Simulation summary

formula  symmetry  case  theory  computed band gap [eV]  measured
GeO2  No. 12  -  r²SCAN  4.38  GeO2 (rutile, P42/mnm): band gap = 4.68 eV
SmPt2Zn2  P4/mmm  +1.6% biaxial strain in the (110) plane, other dimensions held  mTASK  0.00  -
beta-oxygen (O)  -  (0001) biaxial strain, ε∥ = +2%, ε⊥ = 0  HSE06+D3  4.35  -
Zr2VNi3  R-3m  -  MVS  0.00  -
Sr4PbSnS6  No. 12  -  PBEsol+D3  1.82  -
NaLiWO4  No. 82  -  evGW0@r2SCAN  7.79  -
Bi2Sb4O8BrCl  No. 139  -  AM05  0.63  -
CaO2  No. 139  -  r²SCAN  3.62  -
BeHgZnS3  No. 44  -  HSE  2.36  -
PbS  No. 38  -  GW (G₀W₀@r2SCAN)  0.57  PbS (phase not stated): band gap = 0.4 eV (298 K, depends on assumed effective masses, p-n junction measurements)
WRh2Al  No. 123  (100)-plane biaxial strain: +1%  DFT-LDA  0.00  -
SmAlH6  No. 166  -  TASK  0.00  -